Crystal, Symmetry, Case, Theory, Result
zinc-blende InAs, F-43m, Ru_In, DD-RSH-CAM, "nearest-neighbour distance d_NN of Ru (neighbour: As), charge 0 2.40 Å; off-center displacement of Ru (charge state 0) 0.03 Å"
zinc-blende AlAs, F-43m, Ru_Al, DD-RSH-CAM, "nearest-neighbour distance d_NN of Ru (neighbour: As), charge -2 2.46 Å; off-center displacement of Ru (charge state -2) 0.01 Å"